With DFT-HSE06, we obtain for Zn on Al's site near the interface of amorphous Al2O3 on amorphous InGa3Zn2O8 (0.2 Å into the amorphous Al2O3 from interface 2, at a site bonded to 4 O) (remark: one site in one model; shallow levels aren't counted) a stable charge with the Fermi level at the VBM of amorphous InGa3Zn2O8 of 1 e and a stable charge with the Fermi level at the CBM of amorphous InGa3Zn2O8 of -1 e.